DFT results

Within PET-OMat-S (machine-learned potential), Mn4CuTe8 (space group F-43m) is found to have a volume of 26.5 Å3/atom.
Within r²SCAN, Nb3Co2Al3 (space group P-62m) is found to have a bulk modulus B0 of 163 GPa.
MnCrIr2 (space group P2/m) was studied in DFT-LDA (remark: doubtful: it includes the strain energy of another functional's geometry), where its formation energy per atom equals -0.24 eV/atom.
An isolated sheet of ordered SnSe0.75Te0.25 (both in-plane lattice constants changed by +1.5%) was studied in HSE12s, where its CBM effective mass equals 0.17 mₑ.
CdZnTiSe4 (space group I-4) was studied in HSE, where its volume equals 26.9 Å3/atom.
NaAlSe2 (space group I-42d) was studied in MACE-MPA-0 (machine-learned potential), where its formation energy per atom equals -1.05 eV/atom.
Within MS2, Ag2InAsSe4 (space group I-4) (remark: doubtful) is found to have a directional harmonic mean hole mass ⟨1/mh*⟩⁻¹ of 0.907 mₑ.
Within HSE06+BSE, ZnBH5 (space group C2/c) is found to have a binding energy Eb of the lowest-energy direct exciton of 0.542 eV and a refractive index at λ = 589 nm from the Bethe–Salpeter equation of 2.091.
Within r²SCAN, Ca3Hf2Se7 (space group I4/mmm) is found to have a formation energy per atom of -1.63 eV/atom.
ordered ZrNBr0.25Cl0.25I0.5 (space group Ama2) was studied in HSE06+D3, where its ΔE vs. Fmm2 order equals -2.730 meV/atom.
Within DFT-LDA, PdN2F14 (space group I4/m) (+4.5% (001) biaxial strain, out-of-plane dimension fixed) is found to have an E_strain of 11.61 meV/atom and a ⟨σ∥⟩ (tension positive) of 3.492 GPa.
Within CHGNet 0.3.0 (machine-learned potential), Ba3ScCa2O9 (space group P-3m1) is found to have a frequency of the lowest Γ-point optical mode (negative values denote imaginary frequencies) of -105.8 cm-1.
RhCu7 (space group Fm-3m) was studied in r²SCAN, where its density of states N(E) averaged over approximately EF ± 0.2 eV equals 0.435 states/eV per atom.
Within HSE, Na6SnS4 (space group P63mc) (remark: doubtful: it includes the strain energy of another functional's geometry) is found to have a formation energy per atom of -0.91 eV/atom.
CrMoPAs3 (space group Cm) (keeping the WMoPAs3 lattice) was studied in HSE, where its density of states N(E) averaged over approximately EF ± 0.2 eV equals 0.126 states/eV per atom.
ordered ZnSnSe1.5Te0.5 (space group P4mm) was studied in PET-OMAD-S (machine-learned potential), where its formation energy per atom equals -0.34 eV/atom.
Within r²SCAN, CsMg3ZnBiAs2 (space group Pmm2) is found to have a volume of 28.3 Å3/atom.
ScInS2 (space group P6_3/mmc) (-1% equibiaxial strain in (10-10)) was studied in HSE, where its volume equals 22.3 Å3/atom.
SnPb7Se4Te4 (space group Pm) was studied in r2SCAN+rVV10, where its mean bond length between the Pb site and its 3 nearest neighbours equals 3.102 angstrom.
C16H4Br4N4 (space group P-1) (+1.2% equibiaxial strain in (100)) was studied in HSEsol, where its computed Eg (direct) equals 2.326 eV and its directional harmonic mean hole mass ⟨1/mh*⟩⁻¹ equals 1.244 mₑ.
Within DSH, MgAl2O4 spinel (space group Fd-3m) (-0.75% uniaxial strain along [111]) is found to have a computed band gap of 9.04 eV.
Within LDA (VWN), Ni3Pd2Al (space group C2/m) (keeping the Ni3Cu2Al lattice) is found to have a density of states N(E) averaged over approximately EF ± 0.2 eV of 0.880 states/eV per atom.
Within GGA-PBEsol, ordered Lu2In0.5Ga0.5N (space group P-6m2) is found to have a density of states N(E) averaged over approximately EF ± 0.2 eV of 0.479 states/eV per atom, a Hill-averaged shear modulus GH of 66.50 GPa, a VRH Young's modulus of 164.6 GPa, a C11 of 192.8 GPa, a C12 of 60.31 GPa and a C13 of 59.04 GPa.
Within r²SCAN, GeAs2S2Te2 (space group Imm2) is found to have a mass per unit volume of 5.067 g cm⁻³, a mean nearest-neighbour distance of 2.424 angstrom, an a-axis length of 5.474 angstrom, a unit cell dimension b of 5.694 angstrom, a unit cell dimension c of 11.39 angstrom and a mean bond length between the As site and its 6 nearest neighbours of 2.825 angstrom.